Computed values

With r²SCAN+U+rVV10, we obtain for rubidium thallium molybdenum bromide (Rb2TlMoBr6) [No. 59] an absolute value of the spin moment μS at the Mo site (SOC included) of 2.31 μB.
With r²SCAN+rVV10, we obtain for lithium lead protactinium chloride (Li2PbPaCl8) [No. 2] an absolute value of the spin moment μS at the Pa site (SOC included) of 0.85 μB and a total spin moment (SOC included) of 0.94 μB per formula unit.
With DFT-r2SCAN, we obtain for Mg3CoPt12 [P4/mmm] an absolute value of the spin moment μS at the Co site (SOC included) of 2.34 μB.
With r²SCAN+rVV10, we obtain for rubidium manganese tin selenide (Rb2MnSnSe4) [No. 70] an absolute value of the spin moment μS at the Mn site (SOC included) of 4.28 μB.
With r²SCAN+U, we obtain for Sr3BiMn2Ti2O12 [No. 12] an absolute value of the spin moment μS at the Mn site (SOC included) of 2.95 μB.
Calculations on RbOsOCl4 [No. 12] with r²SCAN+rVV10 yield an absolute value of the spin moment μS at the Os site (SOC included) of 0.85 μB.
With DFT-r2SCAN, we obtain for the Zr-Co-Al-Sn compound Zr3CoAl3Sn2 [No. 189] an absolute value of the spin moment μS at the Co site (SOC included) of 1.07 μB and a total spin moment (SOC included) of 1.47 μB per formula unit.
Calculations on rubidium copper mercury fluoride (Rb2CuHgF6) [No. 139] with DFT-r2SCAN yield an absolute value of the spin moment μS at the Cu site (SOC included) of 0.75 μB and a total spin moment (SOC included) of 1.00 μB per formula unit.
With DFT-r2SCAN, we obtain for the Y-Mn-Bi compound Y5Mn2Bi [No. 140] an absolute value of the spin moment μS at the Mn site (SOC included) of 3.84 μB.
With DFT-r2SCAN, we obtain for yttrium americium nitride (YAmN2) [No. 166] an absolute value of the spin moment μS at the Am site (SOC included) of 5.30 μB, an absolute value of the spin moment μS at the N site (SOC included) of 0.19 μB and a total spin moment (SOC included) of 5.82 μB per formula unit.
Calculations on VAsTe [No. 71] with DFT-r2SCAN yield an absolute value of the spin moment μS at the V site (SOC included) of 1.29 μB.
With DFT-r2SCAN, we obtain for LiPu2S3 [Immm] an absolute value of the spin moment μS at the Pu site (SOC included) of 4.75 μB and a total spin moment (SOC included) of 10.68 μB per formula unit.
With r²SCAN+U, we obtain for plutonium zirconium fluoride (PuZrF7) [No. 4] an absolute value of the spin moment μS at the Pu site (SOC included) of 4.24 μB and a total spin moment (SOC included) of 4.86 μB per formula unit.
Calculations on thallium rhenium chloride (Tl2ReCl6) [No. 225] with r²SCAN+rVV10 yield an absolute value of the spin moment μS at the Re site (SOC included) of 1.75 μB.
Calculations on potassium sodium plutonium fluoride (K2NaPuF8) [No. 139] with r²SCAN+U yield an absolute value of the spin moment μS at the Pu site (SOC included) of 2.63 μB and a total spin moment (SOC included) of 2.86 μB per formula unit.
Calculations on V2CoIr2CuAl2 [P-4m2] with DFT-r2SCAN yield an absolute value of the spin moment μS at the V site (SOC included) of 0.38 μB, an absolute value of the spin moment μS at the Co site (SOC included) of 1.67 μB and a total spin moment (SOC included) of 2.33 μB per formula unit.